the reaction Ru(CH2CHCHCH2)(PhEt)* → Ru(cyclo[C(CHCH3)CHCHCHCHCH])(CH2CHCHCH2)* + H* on Ru(0001) (PhEt: ethylbenzene) was studied in rev-vdW-DF2 (remark: this method missed its lab check; a bond is so stretched that an adsorbate may be little more than its pieces; the barrier may be far too high, as the path may not begin at the reactant's lowest pose), where its activation barrier from the adsorbed reactant equals 0.60 eV.

the reaction Mo(CH2CHCH2)Cp(CO)2* → Mo(CH2CHCH2)(CO)2* + (Cp)* on Mo(110) precovered with 1.1 (Cp) per nm² (1.75 nm² cell) was studied in r2SCAN+rVV10//rev-vdW-DF2 (remark: the same calculation in rev-vdW-DF2 missed its lab check on clean surfaces' barriers; it may split as it lands; the saddle has no imaginary mode on a rigid slab; a lower path may have been missed; DFT didn't follow the whole path), where its activation barrier from the adsorbed reactant equals 2.06 eV.

the reaction Ni(tmeda)Cl2* → Ni(CH3N(CH2)CH2CH2N(CH3)CH3)Cl2* + H* on Al/Ni-terminated NiAl(110) precovered with 5.5 C2H5 per nm² (1.64 nm² cell, tmeda: tetramethylethylenediamine) was studied in optB88-vdW//rev-vdW-DF2 (remark: the same calculation in rev-vdW-DF2 missed its lab check on clean surfaces' barriers; the layer has a lower arrangement that the search missed; the search may have missed a lower arrangement of the layer; the barrier may be too low, as DFT didn't follow the whole path), where its activation barrier from the adsorbed reactant equals 1.76 eV, its energy of the transition state relative to the gas-phase reactant equals 0.52 eV and its energy of the transition state less that on the clean surface, both relative to the gas equals 0.85 eV.

Within optB88-vdW//rev-vdW-DF2, Ir(acac)3* ⟶ Ir(CH3C(O)CC(CH3)O)(acac)2* + H* over Ir(211) at an acac precoverage of 1.1 nm⁻² (1.82 nm² cell, acac: acetylacetonate) (remark: the same calculation in rev-vdW-DF2 missed its lab check on clean surfaces' barriers) is found to have an activation barrier from the adsorbed reactant of 1.03 eV and an energy of the transition state less that on the clean surface, both relative to the gas of 0.67 eV.

SiH3N(CH3)2* → SiH2N(CH3)2* + H* on CoSi2(111), Si-terminated, 0.7 iPr-DAD nm⁻² precoverage (1.49 nm² cell, iPr-dad: 1,4-diisopropyl-1,4-diazabutadiene) was studied in optB88-vdW//rev-vdW-DF2 (remark: the same calculation in rev-vdW-DF2 missed its lab check on clean surfaces' barriers; it may split as it lands; the saddle is mainly another motion than the bond's breaking), where its activation barrier from the adsorbed reactant equals 0.54 eV.

Within rev-vdW-DF2, dissociation of adsorbed cyclo[C(CHCH3)CHCHCHCH] into adsorbed cyclo[C(CHCH2)CHCHCHCH] and adsorbed H on the Ni/Si-terminated NiSi(010) slab (axis convention b < a < c) (remark: this method missed its lab check) is found to have an activation barrier from the adsorbed reactant of 1.36 eV and an energy of the transition state relative to the gas-phase reactant of -1.77 eV.

the dissociation of adsorbed CH3CH2I into adsorbed C2H5 and I on PF3-precovered Rh(111) (3.0 PF3 per nm²) (1.01 nm² cell) was studied in rev-vdW-DF2 (remark: this method missed its lab check on clean surfaces' barriers), where its activation barrier from the adsorbed reactant equals 0.58 eV, its reverse activation barrier from the separately adsorbed products equals 1.76 eV and its energy of the transition state less that on the clean surface, both relative to the gas equals 0.10 eV.

Within r2SCAN+rVV10//rev-vdW-DF2, the reaction Ni(CH2CHCH2)(Cp)* → Ni(CH2CHCH)(Cp)* + H* on Si-terminated NiSi2(111) precovered with 5.2 CH3 per nm² (1.15 nm² cell) (remark: the same calculation in rev-vdW-DF2 missed its lab check on clean surfaces' barriers) is found to have an activation barrier from the adsorbed reactant of 1.31 eV and an energy of the transition state relative to the gas-phase reactant of 0.40 eV.

Within optB88-vdW//rev-vdW-DF2, Al–Cl bond cleavage in adsorbed AlCpCl2 to AlCpCl* + Cl* on CoAl(110) with mixed Al/Co termination (remark: the same calculation in rev-vdW-DF2 missed its lab check; an adsorbate's ring lies on the surface, and has nearly left its metal) is found to have an activation barrier from the adsorbed reactant of 0.10 eV.

Within optB88-vdW//rev-vdW-DF2, the reaction Hf(CH3O)(MeCp)2(CH3)* → Hf(CH3O)(MeCp)2* + CH3* on Hf/N-terminated HfN(100) (remark: the same calculation in rev-vdW-DF2 missed its lab check; DFT didn't follow the whole path) is found to have an activation barrier from the adsorbed reactant of 0.78 eV and an energy of the transition state relative to the gas-phase reactant of -1.74 eV.

Within rev-vdW-DF2, the reaction AlH(CH3)2* → Al(CH3)2* + H* on Al-terminated RuAl(100) precovered with 2.5 (EtCp) per nm² (1.61 nm² cell) (remark: this method missed its lab check on clean surfaces' barriers; the layer rearranges into a higher form than its reference, and a lower one may exist; the search may have missed a lower arrangement of the layer) is found to have an activation barrier from the adsorbed reactant of 1.45 eV and an energy of the transition state relative to the gas-phase reactant of 0.22 eV.

Within optB88-vdW//rev-vdW-DF2, the Al(C2H5)2Cl* → Al(C2H5)2* + Cl* step on the (101) face of Al/Cu-terminated θ-CuAl2 (remark: the same calculation in rev-vdW-DF2 missed its lab check; the top lies below the separated reactants or products) is found to have an activation barrier from the adsorbed reactant of 0.12 eV and an energy of the transition state relative to the gas-phase reactant of -1.41 eV.

the elementary step Al(CH2CHCH2)Cl* + * → Al(CH2CHCH2)* + Cl* on Ni2Al3(10-11) with Al termination was studied in RPBE//rev-vdW-DF2, where its activation barrier from the adsorbed reactant equals 0.20 eV.

H2* → 2 H* on Al/Sc-terminated Al3Sc(111) with 6.0 I atoms per nm² preadsorbed (1.16 nm² cell) was studied in optB88-vdW//rev-vdW-DF2 (remark: the same calculation in rev-vdW-DF2 missed its lab check on clean surfaces' barriers), where its activation barrier from the adsorbed reactant equals 0.53 eV, its reverse activation barrier from the separately adsorbed products equals 1.08 eV and its energy of the transition state relative to the gas-phase reactant equals 0.47 eV.

Within r2SCAN+rVV10//rev-vdW-DF2, the reaction Al(MeCp)I2* → AlI2* + (MeCp)* on Al-terminated D023-ZrAl3(110) (remark: the same calculation in rev-vdW-DF2 missed its lab check) is found to have an activation barrier from the adsorbed reactant of 0.20 eV and an energy of the transition state relative to the gas-phase reactant of -2.25 eV.

the reaction H2* → 2 H* on Si-terminated tetragonal WSi2(112) precovered with 12.1 Si per nm² (1.24 nm² cell) was studied in rev-vdW-DF2 (remark: this method missed its lab check on clean surfaces' barriers; the surface itself rearranges), where its activation barrier from the adsorbed reactant equals 0.95 eV, its reverse activation barrier from the separately adsorbed products equals 1.40 eV, its energy of the transition state relative to the gas-phase reactant equals 0.88 eV and its energy of the transition state less that on the clean surface, both relative to the gas equals 0.30 eV.